Computed values

DFT (PBEsol) predicts that BiAuSr2 (space group Fm-3m) (remark: without LO-TO splitting) has a highest-frequency Γ mode without LO–TO splitting of 118 cm-1.
r²SCAN+D3(BJ) predicts that SnTaSSe3 (space group P3m1) (applied [11-20]–[1-100] shear of +3%) has a ⟨dNN⟩ of 2.593 Å, a d_min(Se–first shell) of 2.615 Å and a maximum distance from Se to its first-shell neighbors of 2.675 Å.
DFT (r2SCAN) gives BaAu2ZnGa (space group I-4m2) an enthalpy of formation of -0.6 eV per atom.
hybrid DFT (HSE06) predicts that Cu3NaSSe (space group P3m1) has a volume of 23 A^3/atom.
DFT (r2SCAN) predicts that Ba2N2I (space group C2/c) (on the lattice of Ba2N2Br) has a lowest ω_opt(Γ) (< 0 if imaginary) of 63.02 cm-1.
DFT (r2SCAN) gives V3W5 (space group Im-3m) (+0.75% biaxial strain in the (110) plane) a density of states within about 0.2 eV of the Fermi energy of 0.563 states/eV per atom, a strain energy of 2.237 meV atom⁻¹ and an average in-plane stress (σxx + σyy)/2 (tensile > 0) of 3.102 GPa.
DFT (PBEsol) predicts that Al2Sr3As3P (space group C2) (ε_[100] = +1.2%, uniaxial) has a lowest ω_opt(Γ) (< 0 if imaginary) of 56.44 cm-1.
GFN1-xTB (tight binding) predicts that ZrSi3C4 (space group R3m) (remark: doubtful) has a directionally averaged hole effective mass (harmonic mean) of 1.408 m_0.
DFT (r2SCAN) gives Ta8Al (space group I4/mmm) (+1% biaxial strain in the (001) plane) a lowest ω_opt(Γ) (< 0 if imaginary) of 60.77 cm-1.
r²SCAN+D3(BJ)-ATM predicts that ZrLi2AgNaO4 (space group Cm) has a relative permittivity εr (electronic contribution, averaged over directions) of 3.825 and a long-wavelength index of refraction (isotropic average) of 1.956.
PET-OMAD-S (machine-learned potential) gives Mg2CdSeTe2 (space group I-4m2) a lowest ω_opt(Γ) (< 0 if imaginary) of 37.65 cm-1.
DFT (r2SCAN) predicts that Zn4CdMgSe2Te4 (space group C222) (applied [100]–[010] shear of +3.6%) has a ⟨dNN⟩ of 2.593 Å, a d_min(Zn–first shell) of 2.510 Å and a maximum distance from Zn to its first-shell neighbors of 2.648 Å.
SevenNet-l3i5 (machine-learned potential) gives AlGaHgSc (space group Pmmm) (remark: without LO-TO splitting) a highest-frequency Γ mode without LO–TO splitting of 210 cm-1.
DFT (r2SCAN) gives Al5AsSb4 (space group R3m) ((0001) biaxial strain, ε∥ = -2.4%, ε⊥ = 0) a ⟨dNN⟩ of 2.568 Å, a d_min(Al–first shell) of 2.448 Å and a maximum distance from Al to its first-shell neighbors of 2.648 Å.
DFT (PBEsol) predicts that Be2LiKSb2 (space group P-3m1) has a Debye temperature from elastic constants of 292.6 K.
DFT (r2SCAN) predicts that AlGa2InAs2P2 (space group P2) has a theoretical VBM–CBM gap of 1.4 eV.